DFT results

When substitutional Hf solute on the Ru site at a coherent (10$\bar{1}$1) twin boundary in hexagonal Ru (space group P6$_{3}$/mmc) is calculated with r²SCAN (remark: not checked against measurements; the reference site may not be converged), the segregation energy at the smaller site in the fault plane (negative = bound) is 0.268 eV and the segregation energy at the lowest-energy site near the fault (negative = bound) is -0.530 eV. We ran rev-vdW-DF2 on one Sn dopant at a first-layer Ti lattice site of the Ti(0001) slab (remark: this method missed its lab check on pure metals; magnetic, but relaxed without spin; reference state: magnetic, but relaxed without spin) and found that its ΔE$_{seg}$ (this site minus the equivalent site at 4.5 Å depth) is -1.19 eV. We ran RPBE on r2SCAN geometries on substitutional Cr solute on the Nb site at a coherent (112) twin boundary in cubic Nb (space group Im$\bar{3}$m) (after a lateral shift from the ideal structure) (remark: not checked against measurements; the reference site may not be converged; this method finds another magnetic state) and found that its E$_{seg}$ at the site nearest the fault plane, negative for binding is -0.001 eV. When a single Ge-for-Si substitution in the surface plane of Ti$_{5}$Si$_{3}$(0001) with mixed Si/Ti termination is calculated with r2SCAN+rVV10 on rescaled rev-vdW-DF2 geometries (remark: the same calculation in rev-vdW-DF2 missed its lab check on pure metals; the slab may have a lower magnetic state; reference state: run without spin, though it may be magnetic), the ΔE$_{seg}$ (this site minus the equivalent site at 5.1 Å depth) is -0.34 eV. We ran rev-vdW-DF2 on one Ni_Si substitutional defect in the outermost atomic plane of the C49-TiSi$_{2}$(021) surface with Si termination (a < c < b setting, Ni displaced off-site) (remark: this method missed its lab check on pure metals; the real surface would probably be partly covered by its own adatoms; reference state: not fully relaxed) and found that its ΔE$_{seg}$ (this site minus the equivalent site at 5.4 Å depth) is 0.05 eV. When platinum on an osmium site at an I2-type (0001) stacking fault in hexagonal Os (space group P6$_{3}$/mmc) is calculated with r²SCAN (remark: not checked against measurements; the reference site may not be converged), the E$_{seg}$ at the site nearest the fault plane, negative for binding is -0.491 eV. We ran r2SCAN (VASP) on Li in an interstitial site at the coherent twin boundary with (111) twin plane in cubic GaP (space group F$\bar{4}$3m) (twinned by rotation, not reflection, net charge +1) (remark: not checked against measurements; a relaxation didn't converge; uncertain by about 0.005 eV from the potential step across the fault) and found that its minimum segregation energy over sites in the planar fault, for the side of the polar fault on which the defect has the lower energy, negative if bound to the fault is -0.012 eV. When substitutional Cu on one Al site 2.9 Å below the Al-terminated NiAl(100) surface is calculated with RPBE on rescaled rev-vdW-DF2 geometries (remark: the same calculation in rev-vdW-DF2 missed its lab check on pure metals), the ΔE$_{seg}$ (this site minus the equivalent site at 5.7 Å depth) is -0.22 eV.